First-principles data

compound	space group	system	method	remark	result
WTi3	Cmcm, No. 63	neutral Ti vacancy defect (14-fold site), 32-atom supercell, W-rich conditions	r²SCAN	-	formation energy 2.0 eV
AlIn2PAs2 (10-10) surface	P-3m1, No. 164	6.7 Å slab	r²SCAN	-	average nearest-neighbor distance 2.598 Å; slab thickness between the outermost nuclei 6.904 Å; shortest interatomic distance 2.511 Å
Ni2CoV3Si3 (11-20) surface	P3m1, No. 156	5.6 Å slab	r2SCAN+rVV10	-	electronic density of states near the Fermi level (within about 0.2 eV) 0.858 states/eV per atom
VOF3	Cmc21, No. 36	isolated sheet, 2 layers thick	HSE06+D3	-	calculated E_gap 5.4 eV
Ni5Fe3	R3m, No. 160	Ni-site Al (site 1 of 5), 5% Al doping	GGA-PBEsol	-	electronic density of states near the Fermi level (within about 0.4 eV) 1.280 states/eV per atom; spin polarization near E_F -35.29 %; total spin magnetic moment of the cell 38.97 μ_B; maximum site-projected spin moment 2.427 μ_B
Zn2Ir3Y3Mg (010) surface	Amm2, No. 38	6.1 Å slab	r2SCAN+SOC	-	E_vac − E_F 3.1 eV
Mn2YGeSi	-	(100)-oriented slab, thickness ≈ 8 Å	HSE	-	calculated E_gap 0.0 eV
TiNaS2	-	(11-20)-oriented slab, thickness ~10 Å, K replacing the outermost Na atoms	HSE12	doubtful: this k-mesh is coarse for a metal	E_vac − E_F 2.9 eV
NbTa2TiC4	P4/mmm, No. 123	-	GGA-PBEsol	-	electronic density of states near the Fermi level (within about 0.4 eV) 0.316 states/eV per atom
Zn5S3Se2	Imm2	(100) surface, 7.7 Å film	PET-MAD-S 1.6 (machine-learned potential)	-	surface energy σ 0.5 J m-2
Cs2Mo3As3	P-6m2	Pb substituting for As (site 2 of 2), 1 in 12	r²SCAN	-	electronic density of states near the Fermi level (within about 0.4 eV) 0.503 states/eV per atom
PdIr2Fe (11-20) surface	R3m, No. 160	5.4 Å slab	r²SCAN	-	E_vac − E_F 5.0 eV
CrRb2Cl4 (001) surface	I4/mmm, No. 139	7.9 Å slab	r²SCAN	-	electronic density of states near the Fermi level (within about 0.2 eV) 0.109 states/eV per atom; spin polarization near E_F 100 %; maximum site-projected spin moment 3.642 μ_B
V6IrAl	Pm-3	neutral Ir-on-Al antisite, 32-atom cell	LAK	-	electronic density of states near the Fermi level (within about 0.4 eV) 0.826 states/eV per atom
Y3CTe	Cmcm	-	r²SCAN	-	E_f -0.9 eV/atom
HfSSe	P3m1, No. 156	neutral interstitial S, 45 atoms per supercell, pure elements as reference	PET-MAD-S 1.6+D3(BJ) (machine-learned potential)	-	formation energy 1.0 eV